Calculated properties

According to HSE06-D3(BJ)//r2SCAN+rVV10, the reaction Ru(acac)2(CO)2 → Ru(acac)2(CO)* + CO (Ru(acac)2(CO)2 = bis(acetylacetonato)dicarbonylruthenium) at a full inhibitor layer of acetic acid (bound by AcOH + OH* → C2H3O2* + H2O; 3.4 per nm²), less one molecule per cell, on a-SiO2 slab with 4.1 surface OH per nm² (1.45 nm² surface unit cell) (remark: not checked against measurements; one patch of a glass that a learned potential made; the slab has a lower form) has an apparent activation energy relative to the separated reactants of 0.95 eV, a reaction barrier from the adsorbed state of 2.02 eV, a ΔETS, inhibited minus uninhibited surface, each at its best site of 0.42 eV, a ΔE, separated reactants → adsorbed products of 0.46 eV and a reaction energy to the fully separated products, referenced to the separated reactants of 0.72 eV. According to optB88-vdW//r2SCAN+rVV10, the reaction [C5H14NSi]* + Ru(acac)2(CO)2 → acac* + [C5H14NSi]Ru(acac)(CO)2* (Ru(acac)2(CO)2 = bis(acetylacetonato)dicarbonylruthenium) at a full inhibitor layer of (dimethylamino)trimethylsilane (bound by SiMe3(NMe2) → SiC5H14N* + ½ H2; 1.9 per nm²) on clean (0001) surface of ruthenium (1.57 nm² surface unit cell) (remark: not checked against measurements; from a constrained structure, not a true saddle) has an apparent activation energy relative to the separated reactants of 3.19 eV and a reaction barrier from the adsorbed state of 4.26 eV. According to rev-vdW-DF2//r2SCAN+rVV10, the reaction Mo(CO)6 → Mo(CO)6* (between the inhibitors) at a full inhibitor layer of (dimethylamino)trimethylsilane (bound by SiMe3(NMe2) → SiC5H14N* + ½ H2; 2.0 per nm²) on clean (110) surface of tungsten (1.48 nm² surface unit cell) (remark: not checked against measurements; the inhibitors move aside, over an unknown barrier; the top may be a constrained point on the way into the layer) has an apparent activation energy relative to the separated reactants of -0.16 eV. According to rev-vdW-DF2//r2SCAN+rVV10, the reaction O-[C3H9Si]* + MoCl5 → O-MoCl4* + [C3H9Si]Cl at a full inhibitor layer of (dimethylamino)trimethylsilane (bound by SiMe3(NMe2) + H* → SiC3H9* + C2H7N; 2.0 per nm²), less one molecule per cell, on β-Si3N4(0001) with 6.0 × 10¹⁴ cm⁻² OH and 6.0 × 10¹⁴ cm⁻² NH (1.50 nm² surface unit cell) (remark: not checked against measurements; an unconfirmed saddle; the slab has a lower form) has an apparent activation energy relative to the separated reactants of 1.84 eV and a reaction barrier from the adsorbed state of 2.99 eV.